r2SCAN+rVV10 run on α-cristobalite SiO2(101) with 4.9 single silanols per nm², reaction O-H* + BF3 → O-BF2* + HF (first ligand exchange), 1.63 nm² cell finished: d(B–O) of the new bond in the product = 1.34 Å